Calculations on an O atom (bonded to 2 In and 1 Ga; 2.86 Å from the defect) at an O vacancy holding one H (charge -1; as H on metal; the missing O was bonded to 2 Ga and 1 Zn; nearest metals In at 2.0 Å, In at 2.1 Å, In at 2.4 Å, Ga at 2.8 Å and Ga at 3.5 Å) in a-InGaZnO4 with r2SCAN (remark: not checked against measurements; a learned potential made the glass; it may ionize in a larger cell; metals trap two of the electrons, and in HSE06 such forms are almost never as stable as charge +1; without the cell's charged background, about 0.2 eV higher per unit of positive charge; with the core hole its sign may differ) yield an initial-state chemical shift of the O 1s binding energy from its mean in the defect-free film of -0.58 eV and an initial-state chemical shift of the O 1s XPS binding energy from the same atom's defect-free value of -0.06 eV.